compound; space group; case; method; remark; calculated band gap Eg [eV]; lab value
Mn1 Na2 Se4 Si1; P-4; +1% biaxial strain in the (100) plane; evGW0@r²SCAN; -; 3.3; -
Ga3 Np1; P4/mmm; -; HSE; not the ground state; 0.0; -
Lu3PdNi2; P4/mmm; -2% biaxial strain in the (100) plane; HSE; -; 0.0; -
yttrium zirconate pyrochlore; -; -; HSEsol; -; 4.4; -
Bi4 Pb1 S7; Cm; -; rev-vdW-DF2; -; 0.8; -
Co6 Ni1 Ta2 V2; P3m1; -4.5% biaxial strain in the (0001) plane; HSEsol; -; 0.0; -
Al1 O6 Sc1 Y2; R-3; +1.6% uniaxial strain along [0001]; TPSS; -; 4.8; -
C49 titanium disilicide; -; -; HSE; -; 0.0; band gap = 0 eV (C49, metallic, no gap)
Ba2 O6 Sn1 Ti1; P4/mmm; +1.8% shear strain between [001] and [110]; HSE; -; 4.1; -
Tl2MnF5; P4/mmm; -; GGA-PBEsol; -; 0.0; -
Ba1 O9 Si4; P-6c2; -; evGW@r²SCAN; -; 7.6; -
As1 Ba1; P-6m2; -; GGA-PBEsol; -; 0.2; -
fluorite-type platinum dialuminide; -; +2% uniaxial strain along [111]; r²SCAN; -; 0.0; unstrained PtAl2 (Fm-3m): band gap = 0 eV (a metal, no gap)
Cd2 Hg6 Sr1; Immm; -; HSE; -; 0.0; -
Cd1 Sn1 Te4 Zn2; I-4; -0.75% biaxial strain in the (001) plane; CAM-B3LYP; -; 3.1; -
Ge2SeTe; Cm; -; LDA; -; 0.3; -